Simulation summary

GFN1-xTB (tight binding) run on Ge4Si3C in R3m, rhombohedral, biaxial ε∥ = -3%, (11-20) plane finished: volume = 20.1 Å3/atom